Simulation summary

| formula | symmetry | functional | volume-normalized absorption cross section of a small nanosphere in water (400–700 nm) [μm²/μm³] | volume-normalized absorption cross section of a small nanosphere in water (700–1350 nm) [μm²/μm³] |
|---|---|---|---|---|
| CuAuGa2Se4 | I-42m | r2SCAN | 6.9 | 3.1 |
| NiNbP2 | P63/mmc | r2SCAN | 13 | 6.4 |
| Sn3Mg | P63/mmc | r2SCAN | 4.5 | 1.4 |
| Ba2FeInO6 | Fm-3m | r2SCAN+U | 13 | 14 |